compound; space group; case; theory; remark; result
orthorhombic BaTiO3; -; substitutional As impurity at the O site (next to 2 Ti), 1 in 24; PBEsol; -; "net spin moment of the cell 1 μB; largest spin moment on one atom 0.363 μB"
LiVF6; C2/m; neutral Li monovacancy, 32-atom cell; r²SCAN+D3(BJ)-ATM; doubtful; net spin moment of the cell 0.993 μB
VBr2; P-3m1; neutral interstitial He atom, 27-atom cell; r²SCAN+D3(BJ); not the ground state; "net spin moment of the cell 27 μB; largest spin moment on one atom 2.722 μB"
SrAl2Se2Te2; Cccm; neutral Sr monovacancy, 28-atom cell; LDA; doubtful: the moment doesn't fit the electron count, so bands are partly filled on this k-mesh; "net spin moment of the cell 0.618 μB; largest spin moment on one atom 0.073 μB"
K2BC3N3; Fdd2; substitutional Ge impurity at the N site (5-fold site), 1 in 12; PBEsol; -; "net spin moment of the cell 1 μB; largest spin moment on one atom 0.077 μB"
K4BeP2; R-3m; substitutional Ge impurity at the P site, 1 in 14; r²SCAN+D3(BJ)-ATM; -; "net spin moment of the cell 1 μB; largest spin moment on one atom 0.164 μB"
GeS2; Pc; substitutional B impurity at the Ge site (site 5 of 6), 1 in 12; r2SCAN; -; "net spin moment of the cell 1 μB; largest spin moment on one atom 0.209 μB"
CoPt5; Amm2; neutral interstitial O atom, 36-atom cell; r2SCAN; doubtful; net spin moment of the cell 19.96 μB
La2Y3LuO9; P3m1; neutral H interstitial, 45-atom cell; PBEsol; -; "net spin moment of the cell 1 μB; largest spin moment on one atom 0.085 μB"
rock-salt YN; -; substitutional Pt impurity at the Y site, 1 in 16; LDA; doubtful; "net spin moment of the cell 0.407 μB; largest spin moment on one atom 0.192 μB"
Cd4ZnSe2Te3; C2; Sb substituting for Te (site 3 of 3), 1 in 9; r2SCAN; doubtful: the moment doesn't fit the electron count, so bands are partly filled on this k-mesh; "net spin moment of the cell 0.751 μB; largest spin moment on one atom 0.171 μB"
wurtzite MgTe; -; substitutional Mo impurity at the Mg site, 1 in 24; WC; -; "net spin moment of the cell 4 μB; largest spin moment on one atom 3.236 μB"